We ran PBEsol ΔSCF on r²SCAN geometries on the (Si<sub>Ge</sub>–Ga<sub>Ge</sub>) defect complex in rutile germanium oxide (space group #136) (charge -1, atom: Ga with 6 O at 1.95 Å, part of the defect) (remark: such values missed their lab check, which had only other elements) and found that its Ga 2p core-level binding energy shift relative to substitutional Ga on the Ge site in charge state -1 is 0.07 eV.
We ran r²SCAN+rVV10 on the reaction Cl* + SiMe3* → SiMe3Cl (ligand's removal by a reducing agent's fragment; following SiMe3Cl → SiMe3* + Cl*; the grafted Si is bonded to three Ta of the surface) on Ta(110) clean surface (surface cell area 1.23 nm²) and found that its ΔZPE‡ is 0.03 eV and its difference in zero-point energy between the separated products and the reactant state (products minus reactant) is 0.03 eV.
When CH<sub>3</sub>CH<sub>2</sub>I* → C<sub>2</sub>H<sub>5</sub>* + I* on Rh(111) with 2.5 Me-amd per nm² (1.57 nm² cell, Me-amd: N,N'-dimethylacetamidinate) is calculated with RPBE//rev-vdW-DF2 (remark: not checked against measurements), the energy change of the surface reaction, each species adsorbed on its own is -1.19 eV.
We ran r²SCAN with semicore states on an In atom (bonded to 6 O at 2.12 to 2.37 Å) in a-InZnO (In:Zn = 1:3) (defect-free, melt-quenched sample 5) (remark: such values missed their lab check, which had only other elements; a learned potential made the glass) and found that its C_Q (e²qQ/h) of ¹¹⁵In is 144 MHz.
We ran rev-vdW-DF2 on the band of the O-H stretch of weakly hydrogen-bonded OH bonded to three La (the higher in wavenumber of 2 such; one mode per cell) at the reacting site before the step O-HfCl3* + H2O → O-HfCl2(OH)* + HCl (earlier: HfCl4 binds at O-H and loses Cl as HCl) on (0001)-oriented hexagonal La<sub>2</sub>O<sub>3</sub> with a hydroxylated surface (OH coverage: 10.0 nm⁻²) (1.2 nm² supercell) (remark: one of several forms of this termination) and found that its average length of the stretching bonds is 0.977 Å.
When the etch step *Zr + *OH + HBr(g) → *Zr-Br + H2O(g) (HBr turning OH into H2O; once the site has reacted with 1 HBr) on clean monoclinic ZrO<sub>2</sub>(001) surface (1.07 nm² supercell) is calculated with rev-vdW-DF2//r²SCAN+rVV10 (remark: not checked against measurements; the surface is metastable, as it has a lower form), the binding energy of the reactant to the surface (negative if bound) is -0.43 eV.
We ran r²SCAN+rVV10 on the band of the Si-O stretch of OH bonded to Si (mixed with the motion of the slab's own bonds; the lower in wavenumber of 2 such; 2 modes per cell) at the reacting site after the step O-H* + SiMe3(NEt2) → O-SiMe2(NEt2)* + CH4 on (101) surface of α-cristobalite SiO<sub>2</sub> with 4.9 Q³ silanols/nm² (1.6 nm² supercell) (remark: such values missed their lab check in r2SCAN+rVV10; the product may have lower forms) and found that its ω<sub>harm</sub> (lowest mode of the band) is 906 cm⁻¹ and its maximum harmonic wavenumber among the band's modes is 913 cm⁻¹.
When vacancy-mediated Na diffusion in Ni<sub>2</sub>Al<sub>3</sub> (space group #164) (Al-site substitutional–vacancy pair, vacancy also on the Al site) is calculated with r²SCAN, the QTAIM charge of Na in the ground-state configuration is 0.80 e, the m_Na, lowest-energy state is 0 μ_B, the relaxation volume Ω<sub>rel</sub> of the lowest-energy state is -0.5 Å^3, the shortest Na-Ni distance in the lowest-energy state is 2.64 Å and the shortest Na-Al distance in the lowest-energy state is 3.06 Å.
We ran HSE06 (partly with r²SCAN force constants) + T-matrix and Boltzmann transport on Ti<sub>Ga</sub> in GaAs (gallium(III) arsenide) (charge state -1, 2 unpaired electrons, free-carrier scattering neglected) (remark: the same calculation in r2SCAN missed its lab check on dopants that give free carriers; the defect's scattering is probably a little low; leaves out scattering by the defect's spin or reorientation; from a small supercell, whose images affect the defect strongly) and found that its defect concentration giving Δκ<sub>L</sub>/κ<sub>L</sub>,0 = −10% at 300 K is 1.6e+19 cm^-3 and its defect concentration giving Δκ<sub>L</sub>/κ<sub>L</sub>,0 = −50% at 300 K is 2.7e+20 cm^-3.
We ran TASK on r²SCAN geometries on Sb-doped ZnTe (F-43m, 6.25% of Te sites substituted, 1.1×10²¹ cm⁻³) (ordered neutral dopants, r2SCAN+rVV10 lattice parameters of the pristine host, spin-orbit coupling neglected) (remark: not checked against measurements) and found that its energy of the lowest VBM-derived level in the doped crystal relative to the undoped VBM is -0.576 eV, its lowest-sublevel spectral weight of the split valence band edge E<sub>v</sub> is 13 %, its doping-induced shift of the second-lowest sublevel of the split valence band edge is 0.269 eV and its second-lowest-sublevel spectral weight of the split valence band edge E<sub>v</sub> is 86 %.
We ran RPBE//rev-vdW-DF2 on the reaction SiH2Cl2* → SiH2Cl* + Cl* on Si-terminated NbSi2(10-12) precovered with 16.9 Nb per nm² (1.53 nm² cell) (remark: the layer has a lower arrangement that the search missed; the surface itself rearranges; the layer is metastable; further bonds break past the saddle) and found that its transition-state energy referenced to the vapor-phase reactant is -2.35 eV.
We ran r²SCAN with half a core hole on an O atom (neighbours Ga at 1.81 Å (which has 4 O), Ga at 1.84 Å (4 O), Ga at 1.90 Å (5 O)) in amorphous Ga-Zn oxide (Ga:Zn = 2:1) (defect-free, quenched sample 1, 1 eV broadening, energy scale calibrated to ZnO's measured peak) (remark: such values missed their lab check; a learned potential made the glass) and found that its leading-edge position of the O K-edge XAS at σ<sub>abs</sub> = 0.25 Mb is 533.57 eV, its intensity-weighted mean energy of the O K-edge absorption (528–548 eV) is 539.55 eV, its position of the 1st of 2 absorption peaks at the O K edge is 535.7 eV and its O K-edge absorption peak energy (2nd of 2 peaks) is 538.4 eV.
When SiH2Cl2 adsorbed on GaN(0001), with three Cl for every four top Ga atoms (coverage 0.95 per nm², intact) is calculated with RPBE-D3//r²SCAN+rVV10 (remark: not checked against measurements; the slab has an unscreened polarization field), the E<sub>ad</sub> (negative values indicate attraction to the surface) is -0.27 eV.
We ran DD-r²SCAN on interstitial Fe in beta-Si3N4 (space group P63/m) (in its lowest form at each charge) (remark: the supercell may bias an open shell's anisotropy; not checked against measurements) and found that its lowest principal value of the force dipole tensor at defect charge q = 0 (positive when it dilates the crystal) is 0.8 eV, its intermediate eigenvalue of the elastic dipole tensor in charge state 0 (positive for lattice expansion) is 0.8 eV and its largest eigenvalue of the defect force-dipole tensor at charge 0 (positive when the defect expands the lattice) is 6.4 eV.
When the (P<sub>Si</sub>–P<sub>Si</sub>) defect complex in zircon-type ZrSiO<sub>4</sub> (lowest-energy configuration for each charge state) is calculated with HSE (remark: the pair may not be bound; not checked against measurements), the ΔV<sub>rel</sub> (q = -2, E<sub>F</sub> = E<sub>V</sub>) is 11.0 Å^3, the relaxation volume for q = -2, E<sub>F</sub> at the CBM is 2.2 Å^3, the linear strain dependence of the formation energy under in-plane biaxial tension on (001), defect charge -2, Fermi level pinned at the valence band edge is -66 meV/%, the rate of change of the formation energy with uniaxial-stress tensile strain along [100], q = -2, Fermi energy at the valence band edge, lowest value over orientations is -39 meV/% and the maximum strain derivative of the defect formation energy over orientations, uniaxial tension along [100], charge state -2, Fermi level at the VBM is -24 meV/%.
When a bilayer of GaSe-type Ga2SSe (Se-Ga-Ga-S from the bottom) on HfS2 in AbC BccB stacking (sites labeled bottom to top, uppercase for anions and lowercase for cations, strained to the same lattice parameter) is calculated with HSE06-D3(BJ) on r²SCAN+rVV10 geometries (remark: not checked against measurements; sensitive to the layer spacing, which this method didn't relax), the energy relative to AbC AbbA stacking is 15.44 meV per unit cell.
We ran HISS on V_W near the a-HfO<sub>2</sub>/1L-WSe<sub>2</sub> interface (depth 3.2 Å in the WSe<sub>2</sub> monolayer from interface 1, 6 Se neighbours) (remark: one site in one model; shallow levels aren't counted; the carrier is trapped on other atoms nearby; the defect moves or rebonds away from this site; a broken-symmetry spin state) and found that its charge state of lowest formation energy for E<sub>F</sub> at the WSe<sub>2</sub> monolayer VBM is 2 e and its charge state with the lowest formation energy for E<sub>F</sub> at the CBM of ML WSe<sub>2</sub> is -4 e.
When vacancy-mediated Cr diffusion in Nb<sub>2</sub>N (diniobium nitride) (space group #162) (Nb sublattice, paired with V_Nb, rich limits at the elemental references or the onset of spontaneous vacancy formation, other compounds not considered) is calculated with optB86b-vdW on r²SCAN geometries (remark: the same calculation in r2SCAN missed its lab check; diffusion in real samples may be far faster), the activation energy for diffusion including vacancy formation in the niobium-rich limit is 5.76 eV and the activation energy for diffusion including vacancy formation in the nitrogen-rich limit is 4.19 eV.
We ran transition-state theory on rev-vdW-DF2//r²SCAN+rVV10 on the reaction Al(CH3)3(g) + H* → Al(CH3)2* + CH4(g) (exchange with a surface group; the molecule's C atom bonds to the surface group's H atom, and the rest of the molecule stays on the surface) at a surface N atom on H-terminated InN(000-1) (three-quarters of the surface atoms H-terminated, A = 1.30 nm² per cell) (remark: not checked against measurements) and found that its log10 r (r in s⁻¹ per free site), from the gas phase at 1 Torr and 550 °C is 4.3, its log10 r (r in s⁻¹ per free site), from the gas phase at 1 Torr and 700 °C is 3.7, its log10 of the rate coefficient in s⁻¹ for crossing the barrier out of the adsorbed state at 400 °C is 4.2, its log10 of the rate coefficient in s⁻¹ for crossing the barrier out of the adsorbed state at 550 °C is 6.0 and its log10 of the rate coefficient in s⁻¹ for crossing the barrier out of the adsorbed state at 700 °C is 7.3.
When the surface reaction SiH<sub>2</sub>Cl<sub>2</sub>(ads) → SiHCl<sub>2</sub>(ads) + H(ads) on Co/Si-terminated CoSi(100) initially covered with CH<sub>2</sub>CHCH<sub>2</sub> at 3.4 per nm² (1.17 nm² surface supercell) is calculated with RPBE//rev-vdW-DF2 (remark: not checked against measurements; the layer rearranges into a higher form than its reference, and a lower one may exist; an adsorbed state may be short-lived; it may split as it lands), the energy change of the surface reaction, each species adsorbed on its own is 0.07 eV.
When the reaction Fe(CH3COO)* → Fe(CH3COO)(g) at the added Fe atom (originally bonded to 4 Fe) on Fe(110) with an adatom (surface unit cell of 1.44 nm²) is calculated with r²SCAN+rVV10 (remark: not checked against measurements; a state may be metastable), the ΔE<sub>des</sub> of the etch product is 4.88 eV.
When the reaction SiF2CH3* → SiFCH3* + F* on Ni/Si-terminated NiSi(010) (axes b < a < c) is calculated with r²SCAN+rVV10//rev-vdW-DF2 (remark: the same calculation in rev-vdW-DF2 missed its lab check), the E<sub>a</sub> from the adsorbed reactant is 0.46 eV.
When an As dangling bond (backed by one As, one Ga and one In) with added SH near the interface of Al2O3 on As-terminated In0.5Ga0.5As(001) (0.9 Å into the In0.5Ga0.5As from interface 1, the upper As-terminated (001) face of In0.5Ga0.5As against Al2O3) is calculated with TASK (remark: one site in one model; a lower structure may be missing; the passivant also bonds to other atoms; the passivant doesn't stay bonded at the defect; the defect moves or rebonds away from this site; the same calculation in HSE06 missed its lab check), the 0/-2 CTL relative to the In<sub>0.5</sub>Ga<sub>0.5</sub>As VBM is 0.57 eV.
When migration of the I interstitial in Pt (platinum) (space group #225) (migrating iodine ejects and replaces a lattice platinum atom, at the top of the energy profile for 3D diffusion, with 6 Pt around I and host Pt forced off the regular sites) is calculated with r²SCAN (remark: run without spin, though r2SCAN would give the crystal moments), the minimum I-Pt distance is 2.35 Å, the off-centre distance of iodine from the closest ideal platinum site (vacated) is 1.39 Å and the jump length λ of the iodine atom is 2.04 Å.